DFT results

* triclinic La1 Ni1 O4 (space group P-1): r2SCAN+U bulk modulus 111 GPa
* tetragonal Nb1 Pb1 Ti2 (space group P4/mmm): r²SCAN formation energy -0.14 eV/atom
* cubic Li1 Pt7 (111) (space group Fm-3m): r²SCAN surface energy 1.68 J/m2
* ScZr5N6 (space group C2/m): r²SCAN formation energy -2.00 eV/atom